With r2SCAN molecular dynamics, we obtain for the recoil ejection of Si from the surface of β-Si3N4(10-10) surface, modified from bare by replacing 2 N with 3 O (3.0 nm⁻²) (Si given 22.08 eV along the outward surface normal, 1 Si-N and 3 Si-O bonds to the rest of the surface, Δz = 1.04 Å below the highest atom, 1.32 nm² cell, 0 K, single run) a restoring force on Si at 4.48 fs of 10.30 eV/Å, a restoring force on Si at 9.55 fs of 3.40 eV/Å, a restoring force on Si at 14.19 fs of 3.09 eV/Å, a restoring force on Si at 20.14 fs of 4.45 eV/Å, a restoring force on Si at 26.73 fs of 5.77 eV/Å and a restoring force on Si at 33.18 fs of 5.12 eV/Å. With r2SCAN molecular dynamics, we obtain for the recoil ejection of Si from the surface of Si(100)-(2×1) with Cl-saturated dimers (1 Cl on each dimer Si) (kick along the outward normal to Si, 4 Si-Si bonds to the surface, 3.15 Å below the highest atom, 1.18 nm² cell at 0 K, one trajectory at 13.44 eV recoil) a restoring force on Si at 203.5 fs of 0.12 eV/Å.